Mn substituting for Si at the coincidence interface of C54 TiSi2(001) with Si-terminated 3C-SiC(111), substituting on the most compressed Si site, one solute atom per 0.59 nm², matched at 3:7 surface cells, rotated by 10.7°, SiC strained by 1.6% and 1%, with a the shortest axis and c the longest
functional: r2SCAN meta-GGA
remark: not checked against measurements; an idealized interface, with no sites tried inside the SiC
segregation energy from a substitutional site in bulk TiSi2 (negative if bound): -1.25 eV

(100) 180° DW in the tetragonal phase of BaTiO<sub>3</sub>, equibiaxial strain of -0.5% transverse to the polar axis
functional: r2SCAN meta-GGA
remark: not checked against measurements
change in polarization across the wall: 85.8 μC/cm²

clean (110) surface of tungsten, reaction toluidine → C7H8N* + H* (by N-H scission; toluidine = p-toluidine), surface cell area 1.13 nm², p = 10 Pa
functional: transition-state theory on r2SCAN+rVV10
remark: this method missed its lab check on sticking probabilities; with estimated vibrations
log10 of the prefactor of the reaction from the adsorbed state in s⁻¹ (250 °C): 12.7
log10 of the rate constant of the reaction from the adsorbed state in s⁻¹ (250 °C): 5.3

Se(CF<sub>3</sub>)⁻ + Cl dissociation channel of isolated Se(CF<sub>3</sub>)Cl⁻
functional: ωB97M-V//ωB97X-D3(BJ)
remark: not checked against measurements
dissociation energy at 0 K: 1.75 eV

oxygen interstitial in an amorphous SiO<sub>2</sub> capacitor stack with Pt(111) electrodes, at interface 2, 1.0 Å away from the last atomic plane of the electrode, 9.9×10¹³ cm⁻²
functional: LAK
remark: one site in one model; run without spin
number of Bader electrons that the electrode gains from the defect: -0.78
Bader charge of the O atom: -0.80 e

pristine tetragonal SrTiO<sub>3</sub>(001) with TiO<sub>2</sub> termination, etch step *OH + *OH → *O + H2O(g) (H2O forming from OH and a neighbouring OH; once the site has reacted with 2 HBr), 1.21 nm² surface cell
functional: r2SCAN+rVV10
lower bound on the transition state's imaginary frequency: 498 cm-1

anion dissociation (HfCl<sub>3</sub>Br⁻ → HfCl<sub>2</sub>Br + Cl⁻, gas phase)
functional: ωB97M-V//ωB97X-D3(BJ)
remark: not checked against measurements
dissociation energy at 0 K: 2.86 eV

gas-phase electron-impact dissociative ionization e + TiCl(OH) → Ti(OH)⁺ + Cl + 2e
functional: ωB97M-V//ωB97X-D3(BJ)
remark: not checked against measurements
thermochemical threshold energy at 0 K: 11.54 eV